CaThF6 (No. 225) was studied in HSE, where its lowest Γ-point phonon frequency excluding acoustic modes (imaginary reported as negative) equals 32.83 cm-1.

Mg2NiAg3 (R-3m) (on the lattice of Mg2NiCu3) was studied in GGA-PBEsol, where its lowest Γ-point phonon frequency excluding acoustic modes (imaginary reported as negative) equals -100.3 cm-1.

Within GGA-PBEsol, BaB2HfO6 (R-3) is found to have a lowest Γ-point phonon frequency excluding acoustic modes (imaginary reported as negative) of 72.54 cm-1, a direction-averaged optical dielectric constant of 3.448, a static refractive index n(0) averaged over directions of 1.857 and a double refraction (ne − no) of -0.149.

Within rVV10, SnClBr3 (No. 9) (on the lattice of PtClBr3) is found to have a lowest Γ-point phonon frequency excluding acoustic modes (imaginary reported as negative) of 50.75 cm-1.

Within r2SCAN+rVV10, BiSb3SeTe5 (No. 8) is found to have a lowest Γ-point phonon frequency excluding acoustic modes (imaginary reported as negative) of 34.87 cm-1.

MgSnO3 (No. 11) (+3% biaxial strain in the (001) plane) was studied in MACE-MPA-0+D3(BJ) (machine-learned potential), where its lowest Γ-point phonon frequency excluding acoustic modes (imaginary reported as negative) equals 96.36 cm-1.

MgY3O (No. 221) was studied in MACE-MPA-0 (machine-learned potential), where its lowest Γ-point phonon frequency excluding acoustic modes (imaginary reported as negative) equals 113.3 cm-1.

Gd3RhZn2 (No. 123) was studied in PET-OMat-S (machine-learned potential), where its lowest Γ-point phonon frequency excluding acoustic modes (imaginary reported as negative) equals 43.58 cm-1.